According to r2SCAN+SOC, a (110) slab of IrRuScZr (F-43m) (6.8 Å film) has a work function of 4.28 eV.
According to mTASK, the (010) surface of W2Mo (Cmcm) (13.3 Å film) has a work function of 4.15 eV.
At the HSE06 level, a (10-10) slab of GeSSc2 (R-3m) (4.3 Å film) shows a work function of 3.46 eV.
At the r²SCAN level, the (100) surface of Ta5Co (C2/m) (9.6 Å film) (remark: doubtful) shows a work function of 4.12 eV.
According to HSE06, a (11-20)-oriented film of CaGa2LaPd4 (about 9 Å thick, with Ba for the outermost Ca) (remark: doubtful: this k-mesh is coarse for a metal) has a work function of 2.98 eV.
At the HSE06 level, a (10-10)-oriented film of Al3CoLa3Si2 (about 12 Å thick (on the ordered crystal's own axes), with Sc for the outermost La) shows a work function of 3.85 eV.
At the GGA-PBEsol level, a (110) slab of C2N3Ti8 (C2/m) (5.1 Å film) shows a work function of 3.53 eV.
At the HSE06 level, the (101) surface of Sr5CaZn4 (P4/mmm) (11.3 Å film) shows a work function of 2.96 eV.
According to HSE06, a (100) slab of HfNiSi2 (P4/nmm) (14.6 Å film) has a work function of 4.41 eV.
At the r2SCAN+rVV10 level, a (100) slab of AuNb2 (P4/nmm) (6.7 Å film) shows a work function of 3.85 eV.
At the GGA-PBEsol level, a (110) slab of AlTaTiW (F-43m) (4.5 Å film) shows a work function of 4.37 eV.
According to LDA, a 2D form of Se2Ta5 (I4/mmm) (2 layers) has a work function of 4.06 eV.
At the rMS-RPBEl level, a (11-20) slab of AlBaZn2 (R3m) (6.5 Å film) shows a work function of 2.96 eV.
At the optB88-vdW level, the (010) surface of HfTiSi (Pnma) (9.1 Å film) shows a work function of 3.99 eV.
According to GGA-PBEsol, a P substitutional on S (P_S) (next to 1 Hf and 2 Zr) in a sheet of HfS6TaZr (1 in 18) (remark: doubtful) has a work function of 5.34 eV.
According to AM05, a (10-10) slab of AsGa2Ti6 (P-62m) (18.1 Å film) has a work function of 3.57 eV.
According to r²SCAN, a (110) slab of Li8Pb3 (C2/m) (4.0 Å film) has a work function of 2.91 eV.
According to HSE06, the (001) surface of TiTa2Nb6 (C2/m) (5.0 Å film) has a work function of 3.67 eV.
According to r2SCAN+D3(BJ), a (010) slab of Ag2InMg8 (Imm2) (7.1 Å film) has a work function of 3.65 eV.
At the r2SCAN+rVV10 level, a (001) slab of BiCoZr3 (P21/m) (13.9 Å film) shows a work function of 3.37 eV.
According to vdW-DF3-opt1, a (100) slab of Ge2ScY2 (P4/mbm) (10.9 Å film) has a work function of 3.26 eV.
According to GGA-PBEsol, a (001) slab of Ga6HfTi5 (Immm) (6.0 Å film) has a work function of 4.07 eV.
At the r2SCAN+SOC level, a (101) slab of Al4Mo (I4/m) (12.4 Å film) shows a work function of 4.28 eV.
At the r²SCAN level, a (100) slab of Co2FePt (I-4m2) (7.2 Å film) shows a work function of 4.58 eV.